Calculated properties

With ωB97X-D3(BJ), we obtain for the transition-state structure for vapor-phase formation of Mo(NH<sub>2</sub>)Cl<sub>4</sub> and SiCl(NH<sub>2</sub>)<sub>3</sub> from MoCl<sub>5</sub> and Si(NH<sub>2</sub>)<sub>4</sub> (doublet path; second reactant: a molecular model of an amino group; surface modeled: silicon nitride) a length of the breaking Mo–Cl bond of 2.56 Å, a MBO of the breaking Mo–Cl bond of 0.57, a length of the breaking Si–N bond of 2.27 Å, a MBO of the breaking Si–N bond of 0.37, a forming Mo–N bond length of 2.03 Å and a MBO of the forming Mo–N bond of 0.88.